{"formula": "(001) TiFePt2 surface", "sg": "I4/mmm, tetragonal", "case": "a half layer of Pt termination above TiFe", "xc": "DFT (r2SCAN)", "moment within spheres of topmost atoms (Ti) [μB]": 0.50, "moment within spheres of topmost atoms (Fe) [μB]": 3.10}
{"formula": "(001) Gd2OSe2 surface", "sg": "Pnma, orthorhombic", "case": "Se termination above Gd, Gd, O, Se and Se", "xc": "DFT (r2SCAN)", "moment within spheres of topmost atoms (Gd) [μB]": 6.81}
{"formula": "(131) Cr2B3 surface", "sg": "Cmcm, orthorhombic", "case": "B termination above CrB2", "xc": "DFT (r2SCAN)", "moment within spheres of topmost atoms (Cr) [μB]": 1.42}
{"formula": "(0001) Gd5Fe2B6 surface", "sg": "R-3m, rhombohedral", "case": "a half layer of Gd termination above 2 Gd", "xc": "DFT (r2SCAN)", "moment within spheres of topmost atoms (Gd) [μB]": 7.42}